Calculated properties

- KLaSnNbO6 (space group F-43m, No. 216), pressurized to 2.5 GPa: GGA-PBEsol average DOS within approximately ±0.2 eV of the Fermi level 0.639 states/eV per atom
- TaW4N5 (tantalum tungsten nitride) (space group P-6m2, No. 187), lattice fixed to that of TaNb4N5: GGA-PBE average DOS within approximately ±0.2 eV of the Fermi level 0.464 states/eV per atom
- Ni4GeSi3 (space group Pm), +2.4% biaxial strain in the (001) plane, other dimensions held: GGA-PBEsol average DOS within approximately ±0.2 eV of the Fermi level 0.273 states/eV per atom, strain energy E_s 16.74 meV per atom, average of the two in-plane principal stresses (tension taken as positive) 8.984 GPa
- MnP-type nickel monosilicide, biaxial ε_∥ = +1%, (001) plane: GGA-PBE average DOS within approximately ±0.2 eV of the Fermi level 0.258 states/eV per atom, strain energy E_s 2.326 meV per atom, average of the two in-plane principal stresses (tension taken as positive) 2.962 GPa
- Re2OsB2 (rhenium osmium boride) (space group P4/mbm, No. 127): r²SCAN+rVV10 average DOS within approximately ±0.2 eV of the Fermi level 0.522 states/eV per atom
- MnAu4 intermetallic (space group I4/m, No. 87): GGA-PBEsol average DOS within approximately ±0.2 eV of the Fermi level 0.326 states/eV per atom, spin polarization around the Fermi energy -8.35 %, largest atomic spin magnetic moment 4.045 Bohr magnetons; vs experiment: ordered moment = 4.15 μB (for Mn, ordered alloy)
- Ni3Fe (space group R-3m), +3% biaxial strain in the (0001) plane: GGA-PBEsol average DOS within approximately ±0.2 eV of the Fermi level 1.270 states/eV per atom, mean Fermi velocity ⟨v_F⟩ 2.535 10⁵ m/s, spin polarization around the Fermi energy -71.58 %, largest atomic spin magnetic moment 2.547 Bohr magnetons, strain energy E_s 23.32 meV per atom, average of the two in-plane principal stresses (tension taken as positive) 11.07 GPa; vs experiment: unstrained Ni3Fe (Cu3Au type (L1_2), Pm-3m): ordered moment = 2.97 μB (for Fe, 298 K, neutron diffraction and magnetization)
- ordered Ta0.5Nb0.5O2 (space group Cmmm, No. 65): WC average DOS within approximately ±0.2 eV of the Fermi level 0.486 states/eV per atom
- MgSc7 intermetallic (space group P-6m2, No. 187), biaxial ε_∥ = -2.4%, (0001) plane: DFT-LDA average DOS within approximately ±0.2 eV of the Fermi level 1.901 states/eV per atom, strain energy E_s 9.937 meV per atom, average of the two in-plane principal stresses (tension taken as positive) -2.968 GPa
- Ag3Ni3In2Sb2 (silver nickel indium antimonide) (space group Pmm2, No. 25): DFT-LDA average DOS within approximately ±0.2 eV of the Fermi level 0.393 states/eV per atom
- Ta2N (space group I41/amd): GGA-PBEsol average DOS within approximately ±0.2 eV of the Fermi level 0.392 states/eV per atom
- TiPtSe2Te2 (space group P-3m1), at 2 GPa: GGA-PBEsol average DOS within approximately ±0.2 eV of the Fermi level 0.636 states/eV per atom, largest atomic spin magnetic moment 0.000 Bohr magnetons
- LiBi2 intermetallic (space group Cmcm, No. 63): GGA-PBEsol average DOS within approximately ±0.2 eV of the Fermi level 0.417 states/eV per atom
- tetragonal rhenium dioxide: GGA-PBEsol average DOS within approximately ±0.2 eV of the Fermi level 0.631 states/eV per atom
- SnCdS2 (tin cadmium sulfide) (space group P4mm, No. 99): PBE+D2 (remark: doubtful) average DOS within approximately ±0.2 eV of the Fermi level 0.115 states/eV per atom
- WRu2Co intermetallic (space group P4/mmm, No. 123): WC average DOS within approximately ±0.2 eV of the Fermi level 0.825 states/eV per atom, mean Fermi velocity ⟨v_F⟩ 4.110 10⁵ m/s
- PdNiSi2 (palladium nickel silicide) (space group Pmc21, No. 26): GGA-PBE average DOS within approximately ±0.2 eV of the Fermi level 0.261 states/eV per atom
- L12 Ni3Mn (space group Pm-3m, No. 221): DFT-LDA average DOS within approximately ±0.2 eV of the Fermi level 1.256 states/eV per atom, spin polarization around the Fermi energy 11.88 %, largest atomic spin magnetic moment 2.948 Bohr magnetons; vs experiment: ordered moment = 3.18 μB (powder, for Mn, ordered, W = 0.905, neutron diffraction)
- Pd2SiGe (space group Pmc21): GGA-PBEsol average DOS within approximately ±0.2 eV of the Fermi level 0.282 states/eV per atom
- PdCd3 intermetallic (space group Pm-3m, No. 221): LAK (remark: doubtful) average DOS within approximately ±0.2 eV of the Fermi level 0.313 states/eV per atom
- Co2NiGe6 (cobalt nickel germanide) (space group P-3m1, No. 164), pressurized to 6 GPa: DFT-LDA average DOS within approximately ±0.2 eV of the Fermi level 0.272 states/eV per atom
- WC-type molybdenum phosphide, biaxial ε_∥ = -3%, (10-10) plane: GGA-PBE average DOS within approximately ±0.2 eV of the Fermi level 0.417 states/eV per atom, mean Fermi velocity ⟨v_F⟩ 5.903 10⁵ m/s, strain energy E_s 39.66 meV per atom, average of the two in-plane principal stresses (tension taken as positive) -14.58 GPa
- PtFe5 intermetallic (space group P-3m1, No. 164): GGA-PBE average DOS within approximately ±0.2 eV of the Fermi level 0.992 states/eV per atom, spin polarization around the Fermi energy -51.45 %, largest atomic spin magnetic moment 2.791 Bohr magnetons
- GaAlBi2 (space group P3m1), -3% uniaxial strain along [0001]: GGA-PBEsol average DOS within approximately ±0.2 eV of the Fermi level 0.054 states/eV per atom, strain energy E_s 7.118 meV per atom, longitudinal stress in uniaxial tension (+) or compression (−) -2.366 GPa